DFT results

Q: What does HSE06 give for AuAgNa2Te2 (P-6m2, #187)?
A: The calculated E_gap is 0.00 eV.